[HSE06-D3//r²SCAN+rVV10] InEt3 adsorbed on α-cristobalite SiO2(101) with 4.9 single silanols per nm², coverage 0.61 per nm², intact (remark: the same calculation in r2SCAN+rVV10 missed its lab check): E_slab+ads − E_slab − E_ads,free = -1.06 eV
[DFT-r2SCAN] InGaZnO4 in the amorphous phase, O atom (bonded to 2 In and 2 Zn; 3.16 Å from the defect) at an O vacancy (charge 0; the missing O was bonded to 3 In and 1 Zn; nearest metals In at 1.5 Å, In at 2.0 Å, In at 2.4 Å, Zn at 2.5 Å and Zn at 3.1 Å) (remark: such values missed their lab check; a learned potential made the glass): ¹⁷O C_Q = 3.88 MHz, η_Q = 0.75
[ωB97M-V//r²SCAN+rVV10] clean GaN(10-10) with one Sc atom substituted at the nearest same-type surface site not bonded to the reaction site, reaction NH3(g) → NH2* + H* (dissociative adsorption; NH2 goes to the Ga atom and H to the N atom) at two bonded surface atoms (bare Ga and bare N), surface cell area 1.32 nm² (remark: not checked against measurements): reaction energy ΔE, separated reactants → product = -2.94 eV
[rev-vdW-DF2] bare Ru(0001) substrate, ordered monolayer of the phosphonic acid C11H25O3P (R-PO(OH)2 → RPO3H* + ½ H2, R = undecyl), coverage 3.97 molecules nm⁻², 1 per surface cell (remark: this kind of calculation missed its lab check; such changes were mostly too negative): work-function modification Δϕ due to the coating = -2.51 eV
[rev-vdW-DF2] Ir(CH2CHCH2)(CO)3_ads + H_ads → Ir(CO)3_ads + CH3CHCH2_ads over IrSi(011) with Si termination (cell axes b < a < c) (remark: a much lower path may exist; DFT didn't follow the whole path): TS Ir···C distance (bond cleavage) = 2.19 Å, forming C-H bond distance at the TS = 3.23 Å, abs(ν_imag) at the TS, rigid slab = 161 1/cm, Q_ads^TS (Bader, net) = -1.96 e, ZPE difference between transition state and initial state = -0.03 eV
[DFT-r2SCAN] nickel silicide (NiSi) (space group Pnma), cleavage along the (100) plane, MnP-type structure, axes b < a < c, cut between atomic planes 0.87 Å apart, with Ni outermost on one side and Si on the other, reconstructed in a cell of 5.56 × 6.69 Å (remark: not checked against measurements; r2SCAN probably overstates the clean faces' magnetism): relaxed cleavage energy (sum over both faces, most stable structure found in r2SCAN) = 4.08 J m-2
[LC-ωPBE-D3(BJ)/SMD//B3LYP-D4] water-induced Ge–H bond scission in the GeH(GeH3)F–H cluster model of Ge in aqueous media, microsolvated by 3 additional waters, in pure water, associative channel (remark: this method missed its lab check; ωB97M-V's barriers for Ge and SiGe are far above those from measured etch rates): maximum Gibbs energy rise from the reactants or any minimum to a later transition state at 25 °C = 140.1 kJ/mol, lg(k/s⁻¹) per bond from Eyring theory in pure H2O at 25 °C = -11.8
[DFT-r2SCAN] Al (space group Fm-3m), tensile loading in the [100] direction, uniaxial stress state (remark: past the first instability in r2SCAN): minimum eigenvalue of the acoustic tensor at 20% tensile strain = 3.4 GPa, minimum eigenvalue of the acoustic tensor at 22.5% tensile strain = 0.1 GPa, minimum eigenvalue of the acoustic tensor at 25% tensile strain = -2.3 GPa
[r²SCAN-D4//ωB97X-D3(BJ)] gas-phase dissociation SiMe(NMe2)3 → Si(NMe2)3 + CH3 (remark: not checked against measurements): BDE(0 K) = 3.56 eV
[HISS] Ge vacancy near the SiO2/Si0.75Ge0.25(001) interface (Si0.75Ge0.25 strained to Si), 6.3 Å into the Si0.75Ge0.25 from interface 1, at a site bonded to 1 Ge + 3 Si, Fermi level at the VBM of Si0.75Ge0.25, against Ge (remark: one site in one model; a nearby site is lower; a lower state of another sort isn't counted; not checked against measurements): ΔH_f (q = +1) = 4.29 eV
[r²SCAN on PBEsol geometries] VSi2 (space group P6222), randomly placed Si vacancies, 5.8 per 100 lattice sites, or 9% of the Si sites: approx. V share of PDOS(E_F) = 92 %, approx. Si share of PDOS(E_F) = 8 %
[DFT-r2SCAN] m-HfO2, Ti substitutional on Hf paired with H at an interstitial site, charge +1, C1 symmetry, atom: the defect's H, with 1 O, 1 Ti and 1 Hf as neighbours: H···A distance (A = nearest acceptor faced by O–H, here O) = 2.09 Å, oxygen–oxygen distance from the donor to the closest acceptor that its O–H bond points towards = 2.78 Å, O-H···O angle to the nearest acceptor that the O-H bond points toward = 127 deg
[DFT (LDA)] polar orthorhombic (Pca21) Hf0.5Zr0.5O2 with Sc on 6.25% of the cation sites and compensating vacancies on 1.56% of the O sites, film orientation (001), biaxial strain +1%, one Hf15Zr15Sc2O63 SQS, switching path: uniform, polar ↔ spacer layer swap (remark: not checked against measurements): ferroelectric switching energy barrier = 39.7 meV per formula unit, energy offset of the reversed-polarization state from the starting state, without dopant migration = 11.6 meV per formula unit, P_s along c (ΔP/2) = 49.9 μC cm⁻²
[r²SCAN with HSE06 band edges] wurtzite GaN, H at an interstitial site, growth conditions chosen to minimise the dopant's formation energy, H chemical potential -0.71 eV referenced to the element (remark: not checked against measurements): defect formation energy of the +1 charge state for E_F at the valence band edge = 0.11 eV, defect formation energy of the -1 charge state for E_F at the valence band edge = 5.62 eV, E_form (E_F at midgap) = 1.72 eV
[B2GP-PLYP-D3(BJ)//ωB97X-D3(BJ)] the gas-phase ion-pair formation e⁻ + AlCl3(NMe3) → AlCl2(NMe3)⁺ + Cl⁻ + e⁻ (remark: not checked against measurements): thermodynamic energy threshold E_thr at 0 K = 7.61 eV
[HISS + transition-state theory with r²SCAN prefactors] V_O in amorphous In-Zn-O (In:Zn = 1:5 at. ratio), mean value over samples (remark: a learned potential made the glass; not checked against measurements): log10 of the defect diffusion coefficient in cm²/s at 100 °C, with the Fermi level at the CBM and trapping at charge 0 = -22.1, log10 of the defect diffusion coefficient in cm²/s at 200 °C, with the Fermi level at the CBM and trapping at charge 0 = -17.6, log10 of the defect diffusion coefficient in cm²/s at 300 °C, with the Fermi level at the CBM and trapping at charge 0 = -14.6, log10 of the defect diffusion coefficient in cm²/s at 400 °C, with the Fermi level at the CBM and trapping at charge 0 = -12.5